DFT results

We ran HSE06 on r²SCAN geometries on a Zn atom (bonded to 4 O at 1.89 to 2.20 Å) in non-crystalline Ga-Zn oxide of metal composition Ga:Zn = 1:2 (pristine, quenched model 5) (remark: such values missed their lab check; a learned potential made the glass) and found that its ⁶⁷Zn NQCC (C_Q) is 30.1 MHz.

We ran LAK on r²SCAN geometries on an O atom (bonded to 1 Ga and 3 Zn; 3.58 Å from the defect) at interstitial H (charge +1; as a hydroxyl; nearest metals Zn at 2.5 Å, Ga at 2.7 Å, In at 2.8 Å, Zn at 3.0 Å and Zn at 3.1 Å) in In-Ga-Zn oxide (amorphous, 1:3:6 metal atomic ratio) (remark: such values missed their lab check; a learned potential made the glass; the sign means little, as η is near 1) and found that its C_Q(¹⁷O) is 2.64 MHz.

We ran r²SCAN+rVV10 on the reaction O(g) → O(surface) on Ge(100)-(2×1) + 1 H per dimer atom + 0.8 O/nm² (lateral cell area of 1.28 nm²) (remark: this method missed its lab check on metals) and found that its mean energy change of the reaction on going from zero to this coverage is -5.33 eV.

When Al(CH₃)₃* → Al(CH₃)₂* + CH₃* on iPr-amd-precovered (1.2 nm⁻²) Al/Ni-terminated NiAl(110) (1.64 nm² cell, iPr-amd: N,N'-diisopropylacetamidinate) is calculated with RPBE//rev-vdW-DF2 (remark: this method puts whole depositions too far uphill), the ΔE_rxn (species adsorbed separately) is -0.65 eV.

When C substituting for Si at the tetragonal MoSi₂(110)/N-terminated TiN(111) coincidence interface (1 solute per 0.71 nm², 4:9 surface unit cell match, twist angle 0.1°, TiN strain 0.9% and 0.6%) is calculated with RPBE (remark: not checked against measurements; an idealized interface, with no sites tried inside the TiN), the impurity segregation energy at the most favourable site with respect to a substitutional lattice site in bulk MoSi₂ (negative = exothermic) is -2.06 eV.

We ran B3LYP-D4/C-PCM with no outer waters on the uncharged aqueous species [Cd(C₅H₇O₂)(OH)(H₂O)₂] (distorted trigonal bipyramidal, singlet, ligand bound by 2 carbonyl O; ligand, in any protonation state: acetylacetonate) and found that its highest normal-mode frequency (harmonic) is 3839 cm⁻¹.

We ran r²SCAN-D4//ωB97X-D3(BJ) on the gas-phase dissociative electron attachment e⁻ + CoH(cod) → CoH⁻ + cod (cod: 1,5-cyclooctadiene) (remark: not checked against measurements; a ground state's spin is unsure) and found that its 0 K thermochemical limit for the reaction is 1.31 eV.

We ran RPBE on Mo substitutional for Si at the C11b WSi₂ (211) twin boundary (Γ = 1/0.85 atoms/nm²) (remark: not checked against measurements) and found that its impurity segregation energy at the most favourable site with respect to a substitutional lattice site in bulk WSi₂ (negative = exothermic) is -3.05 eV.